Simulation summary

chalcopyrite AgGaTe$_2$ (-1% uniaxial strain parallel to [110]) was studied in CHGNet 0.3.0 (machine-learned potential) (remark: doubtful: it relaxed to a cell whose proportions differ from the given one's by over 8%), where its energy relative to the unstrained structure equals 0.034 meV/atom and its uniaxial stress (tension positive) equals -0.038 GPa.